Computed values

With HSE06 on r²SCAN geometries, we obtain for an H atom (neighbours Ga at 1.56 Å (which has 3 O), Ga at 2.04 Å (3 O); nearest O at 2.55 and 2.56 Å) at an O vacancy holding one H (charge -1; as H on metal; the missing O was bonded to 3 Ga; nearest metals Ga at 1.5 Å, Ga at 1.7 Å, Ga at 2.2 Å, Ga at 2.9 Å and Ga at 3.4 Å) in amorphous form of Ga2O3 (remark: such values missed their lab check, which had only other elements; a learned potential made the glass; metals trap two of the electrons, and in HSE06 such forms are almost never as stable as charge +1; includes a lasting rearrangement of the glass) a ²H C_Q of 0.081 MHz and an electric-field-gradient (EFG) asymmetry η of 0.18.
With r²SCAN ΔSCF on r²SCAN+rVV10 geometries, we obtain for a surface O atom (bonded to H and Si, and to Ru of the adsorbate; donating an H bond to O; 0.1 Å below the adsorbate-free surface's top heavy atom) beside the adsorbed product of the step O-H* + Ru(EtCp)(dmpd) → O-Ru(dmpd)* + EtCpH (dmpd = 2,4-dimethylpentadienyl) on α-cristobalite SiO2(101) with 4.9 single silanols per nm² (coverage 0.61 per nm²) (remark: its lab check passed, but had no case like this; the product may have lower forms) an O 1s binding energy (referenced to the vacuum level of the adsorbate-free surface, calibrated to one measured line) of 538.95 eV, an E_B(O 1s) − E_B(substrate O 1s) of 0.98 eV, an initial-state contribution to the substrate-referenced oxygen 1s binding-energy shift of 0.93 eV and a final-state contribution to the O 1s core-level shift relative to the substrate peak of 0.05 eV.